zinc-blende InP (F-43m), interstitial P, charge +3, atom: In with 4 P at 2.54 to 2.83 Å, 5.2 Å from the defect / r2SCAN ΔSCF (remark: such values missed their lab check, which had only other elements; one k-point can split like atoms by about 0.3 eV; less sure, as charge may have moved towards the hole) / core-level In 3d binding-energy shift (relative to the perfect crystal) 0.73 eV / final-state (screening) part of the In 3d shift (relative to the perfect crystal) -0.14 eV
conversion of surface-bound Ir(N,N′-dimethylacetamidinato)(CO)₂ into Ir(CH₃NC(CH₃)NCH₂)(CO)₂* and an adsorbed H atom on a (111) iridium surface with 7.4 coadsorbed Si atoms per nm², 1.61 nm² cell, Me-amd: N,N'-dimethylacetamidinate / rev-vdW-DF2 (remark: this method missed its lab check on clean surfaces' barriers; the surface itself rearranges; it binds differently on the clean surface) / energy of the transition state less that on the clean surface, both relative to the gas 1.05 eV
w-Al₀.₇₅Sc₀.₂₅N(0001) capacitor (V(110) electrodes, shorted, V = 0), 8 cation planes thick, ordered alloy with zigzag chains of the rarer cation, bcc V strained to fit the film, single domain, at the interface that the polarization points toward / r2SCAN+rVV10 (remark: not checked against measurements; the electrode is strained by up to 5.3%; an interface reacted) / areal density of contacts from the film's Sc to the electrode's V 13.9 per nm² / shortest length of contacts from the film's Sc to the electrode's V 2.75 Å / mean length of contacts from the film's Sc to the electrode's V 3.26 Å
a-SiO₂ (4.1 OH/nm²), N atom (in a molecule with no bond to the surface; bonded to 2 C and Hf; one of 3 alike) of intact adsorbed HfCp(NMe2)3, 0.69 nm⁻² coverage / r2SCAN ΔSCF on r2SCAN+rVV10 geometries (remark: not checked against measurements; one small patch, and a learned potential made the glass; the surface is metastable, as it has a lower form; at best metastable, as a reacted form is lower) / core-level N 1s binding-energy shift (relative to N bonded to 2 C and Hf in gaseous HfCp(NMe2)3, a mean over 3 such atoms) 0.58 eV / initial-state part of the N 1s shift (relative to N bonded to 2 C and Hf in gaseous HfCp(NMe2)3, a mean over 3 such atoms) 1.22 eV / final-state (screening) part of the N 1s shift (relative to N bonded to 2 C and Hf in gaseous HfCp(NMe2)3, a mean over 3 such atoms) -0.64 eV
cubic yttria, complex formed by Ca substituting for Y and the O vacancy (Ca_Y–V_O), charge 0, spin 1/2, on the Y site with 6 O at a mean 2.28 Å, about C1 symmetry, nucleus: Y with 5 O at 2.22 to 2.30 Å, with the most spin / PBEsol on HSE06 geometries / net spin on the atom (in its Voronoi cell) 0.217 electrons
a-HfO₂ on a-Al₂O₃, O atom (bonded to 2 Al at 1.74 to 1.76 Å with an angle of 112°; 3.4 Å from the defect's centre; 4.8 Å into the amorphous Al2O3 from the other interface) at an O vacancy (charge 0; 5.1 Å into the amorphous Al2O3 from the interface) in a stack / PBEsol ΔSCF on HSE06 geometries (remark: atoms' shifts narrowly missed their lab check; one small model of the interface) / core-level O 1s binding-energy shift (relative to the mean line inside the amorphous Al2O3 without the defect) -0.47 eV / initial-state part of the O 1s shift (relative to the mean line inside the amorphous Al2O3 without the defect) -0.34 eV / final-state (screening) part of the O 1s shift (relative to the mean line inside the amorphous Al2O3 without the defect) -0.13 eV
Cl/Si₀.₅Ge₀.₅(100)-(2×1) at a coverage of one Cl on each dimer atom, etch step (*Si)2SiCl2 + HCl(g) → (*Si)SiCl3 + *SiH (HCl breaking the Si-Si back bond; once the site has reacted with 1 HCl), 1.22 nm² surface cell, reaction at Si breaking its 2.38 Å bond, initial-state bond distances 2.06 Å (Cl), 2.07 Å (Cl), 2.36 Å (Si) and 2.38 Å (Si) / HSE06-D3(BJ)//r2SCAN+rVV10 with a ωB97M-V cluster correction (remark: r2SCAN+rVV10 missed its lab check on barriers; includes the strain of a crowded layer; one random arrangement of the alloy; other bonds change too) / activation barrier (from the adsorbed state) 2.05 eV / transition-state energy (relative to the separated reactants) 1.88 eV / reverse barrier 1.04 eV / overall barrier (largest rise from any state to a later one) 2.05 eV
gas-phase dissociation NbCl4(OiPr)⁺ → NbCl3(OiPr)⁺ + Cl / ωB97M-V//ωB97X-D3(BJ) (remark: not checked against measurements; the ion is at best metastable) / dissociation energy at 0 K 0.51 eV
gaseous WCl3(OiPr)2, name: trichlorodiisopropoxotungsten / ωB97M-V//ωB97X-D3(BJ) (remark: not checked against measurements) / adiabatic ionization energy 7.37 eV
beta-Ga2O3 (C2/m), Ta on Ga's site, on the Ga site with 6 O neighbours at a mean 2.00 Å, net spin 0 μB at charge +2 and 1 μB at charge +1 / DD-r2SCAN (remark: such barriers missed their lab check, and real ones can be far lower) / classical capture barrier from the configuration-coordinate curves (electron capture at charge +2) 0.00 eV / Marcus capture barrier (electron capture at charge +2) 0.00 eV
wet-etch scission of the Si-N bond in the silicon-rich nitride cluster Si(SiH₃)₃-NHSiH₃ by H₃PO₄, extra explicit H2O: 3, etchant: 1 mol/L, pathway: direct, no adduct / PBE0-D3(BJ)/SMD//B3LYP-D4 (remark: this method missed its lab check; no saddle was found, so a constrained structure stands in for it) / Gibbs energy of the transition state relative to the separated reactants (Si-O forms and Si-N breaks, 25 °C) 62.0 kJ/mol
reduced-density amorphous InGaZnO₄ (ρ = 4.75 g cm⁻³), O atom (neighbours Ga at 1.95 Å (which has 4 O), In at 2.15 Å (5 O), In at 2.16 Å (5 O), In at 2.62 Å (6 O)), defect-free quenched configuration #5, spectral broadening 1 eV, measured ZnO peak used as the energy calibration standard / r2SCAN with half a core hole (remark: such values missed their lab check; a learned potential made the glass) / onset of the O K-edge absorption (where the cross-section reaches 0.25 Mb) 531.92 eV / centroid of the O K-edge absorption (over 528 to 548 eV) 538.52 eV / peak energy of the O K-edge absorption (1st of 2 peaks) 534.5 eV / peak energy of the O K-edge absorption (2nd of 2 peaks) 540.5 eV